With PBEsol, we obtain for a 2D sheet of V$_2$MoO$_8$ (uniaxially strained by +0.5% along a shortest lattice vector) (remark: doubtful) a valence band maximum below the vacuum level of 8.23 eV.
With r2SCAN, we obtain for a sheet of Bi3AsSe6 (+4.8% uniaxial strain along a shortest lattice vector) (remark: doubtful) a valence band maximum below the vacuum level of 6.20 eV.
Calculations on a 2D sheet of SnSe$_2$ (stannic selenide) with r2SCAN yield a valence band maximum below the vacuum level of 6.37 eV.
With LDA, we obtain for a 2D sheet of KBr (potassium bromide) a valence band maximum below the vacuum level of 5.94 eV.